{"formula": "gaseous ZrCl3(dmae)", "case": "name: trichloro(2-dimethylaminoethoxo)zirconium", "xc": "ωB97X-D3(BJ)", "center-to-ligand d_min(Zr–Cl) [Å]": 2.360, "longest Zr–Cl distance from the central atom to a ligand [Å]": 2.380, "Zr–O distance [Å]": 1.932, "Zr–N distance [Å]": 2.473, "smallest chlorine–zirconium–chlorine angle [deg]": 99, "widest Cl–Zr–Cl angle [deg]": 115}